AlBiO$_{3}$ in No. 54 was studied in r²SCAN, where its formation energy equals -2.27 eV per atom.
Within HSE06, MoTa$_{2}$V$_{3}$ in No. 166 (remark: doubtful: it includes the strain energy of another functional's geometry) is found to have a formation energy of -0.24 eV per atom.
Within vdW-DF-cx, CTiV in No. 109 (remark: doubtful: it includes the strain energy of another functional's geometry) is found to have a formation energy of -0.61 eV per atom.
C$_{3}$MnSc$_{3}$ in No. 63 was studied in PBEsol, where its formation energy equals -0.51 eV per atom.
Within HSE06, Ag$_{2}$SnTe$_{3}$ in No. 9 is found to have a formation energy of -0.22 eV per atom.
Within r2SCAN+SOC, Al$_{2}$B$_{6}$N$_{5}$P$_{3}$ in No. 156 (remark: doubtful: it includes the strain energy of another functional's geometry) is found to have a formation energy of -0.58 eV per atom.
Fe$_{5}$Si in No. 123 was studied in PBEsol (remark: doubtful: it relaxed to a cell whose proportions differ from the given one's by over 8%), where its formation energy equals -0.19 eV per atom.
LaTe2S in Cmcm was studied in optB88-vdW, where its formation energy equals -1.41 eV per atom.